Calculated properties

At the r2SCAN+rVV10 level, a bilayer of H-MoSTe (Te-Mo-S from the bottom) on H-MoSTe (S-Mo-Te from the bottom) with its upper layer shifted 5/6 of the cell's long diagonal from AbA AcA stacking (sites lettered from the bottom, anions in capitals, AbA BaB is at 1/3) (remark: not checked against measurements) shows a ΔE relative to AbA BaB stacking of 58.07 meV per unit cell and an interlayer distance between facing atomic planes of 4.062 angstrom.